PET-OMat-S (machine-learned potential) run on ordered Hf0.5Zr0.5N [#123], neutral Hf vacancy (V_Hf), -0.8% biaxial (001) strain, 32-atom supercell, elemental reference states finished: E_form = 2.27 eV
HSE06@PBE run on HfSSe [P3m1], sheet, 3 layers finished: theoretical direct band gap = 2.511 eV